Calculated properties

We ran PBEsol+D3 on antifluorite Li2O (ε_[110] = +2.4%, uniaxial) and found that its computed direct band gap is 5.284 eV. When AuCu I (ε = +2% along [100], all other strain components zero) is calculated with HSE, the lowest optical-branch frequency at the BZ center (negative for an imaginary mode) is 122.4 cm⁻¹. When ScBr2Cl in #1 is calculated with r2SCAN+D3(BJ), the volume per atom is 28.9 Å³/atom. When Y4Ti4Ga3Ge in #107 (same cell size and shape as Y4Ti4Si3Ge) is calculated with GGA-PBEsol, the lowest optical-branch frequency at the BZ center (negative for an imaginary mode) is 93.08 cm⁻¹. When Ge5Si2C in #156 is calculated with r²SCAN, the density of electronic states g(E) within roughly 0.2 eV on either side of the Fermi level is 0.061 states/eV per atom. When Hf5FeS6 in #162 is calculated with PET-OMat-S (machine-learned potential) (remark: not the ground state), the Debye temperature (elastic) is 388.8 K. We ran r²SCAN on TiCr5 in #12 (-0.8% biaxial strain parallel to (010)) and found that its lowest optical-branch frequency at the BZ center (negative for an imaginary mode) is 216.5 cm⁻¹. When SiSO in #24 is calculated with GGA-PBEsol, the volume per atom is 18.3 Å³/atom.